CaYNi2As2 (P-3m1) | LDA | heat of formation -0.97 eV/atom
HfZrCoNi (Amm2) | mBEEF (remark: doubtful: it includes the strain energy of another functional's geometry) | heat of formation -0.45 eV/atom
SrYAgSSe2 (Cmcm) | MS1 (remark: doubtful: it includes the strain energy of another functional's geometry) | heat of formation -1.66 eV/atom
MoBrCl3 (C2/m) | r2SCAN+rVV10 | heat of formation -1.08 eV/atom
PbSiGe6 (I-4) | PET-OMat-S (machine-learned potential) | heat of formation 0.11 eV/atom
GaAl3As2Sb2 (Cm) | MS2 (remark: doubtful: it includes the strain energy of another functional's geometry) | heat of formation -0.34 eV/atom
CsMgI3 (P63/mmc) | PET-OMAD-S (machine-learned potential) | heat of formation -1.43 eV/atom
Sc2InSe (R-3m) | HSE06 (remark: doubtful: it includes the strain energy of another functional's geometry) | heat of formation -1.11 eV/atom
MnCr2TeO8 (Cmmm) | r2SCAN (remark: not the ground state) | heat of formation -1.87 eV/atom
SnGeS2Se2 (P21/m) | HSE06 (remark: doubtful: it includes the strain energy of another functional's geometry) | heat of formation -0.25 eV/atom
BiIn3Te6 (P21/m) | rVV10 | heat of formation -0.19 eV/atom
V3Mo (Fm-3m) | HSE06 (remark: doubtful: it includes the strain energy of another functional's geometry) | heat of formation -0.06 eV/atom
Au3In5Sn (Imm2) | PBEsol | heat of formation -0.24 eV/atom
Ca2In2S5 (P-3m1) | LDA (remark: doubtful: it includes the strain energy of another functional's geometry) | heat of formation -1.43 eV/atom
Bi3SbS8 (Cm) | MACE-MPA-0 (machine-learned potential) (remark: doubtful: it includes the strain energy of another functional's geometry) | heat of formation -0.23 eV/atom
Ti6Bi2P (P-62m) | HSE06 (remark: doubtful: it includes the strain energy of another functional's geometry) | heat of formation -0.59 eV/atom